{"compound": "MoP", "space_group": "P-6m2", "system": "W diffusing interstitially", "method": "r2SCAN", "remark": "not checked against measurements", "energy of the true interstitial above the lowest form, where it takes a host atom's site [eV]": 0.18}
{"compound": "TiSi2", "space_group": "Fddd", "system": "Nb migration by the interstitial mechanism, axes a < b < c", "method": "RPBE on r2SCAN geometries", "remark": "not checked against measurements", "energy of the true interstitial above the lowest form, where it takes a host atom's site [eV]": 0.41}
{"compound": "Mo3Si", "space_group": "Pm-3n", "system": "Al diffusing interstitially", "method": "r2SCAN", "remark": "not checked against measurements", "energy of the true interstitial above the lowest form, where it takes a host atom's site [eV]": 0.05}
{"compound": "RuSi", "space_group": "Pm-3m", "system": "Mo migration by the interstitial mechanism", "method": "optB86b-vdW on r2SCAN geometries", "remark": "not checked against measurements", "energy of the true interstitial above the lowest form, where it takes a host atom's site [eV]": 0.75}
{"compound": "ZrB2", "space_group": "P6/mmm", "system": "Ag diffusing interstitially", "method": "r2SCAN", "remark": "not checked against measurements", "energy of the true interstitial above the lowest form, where it takes a host atom's site [eV]": 3.77}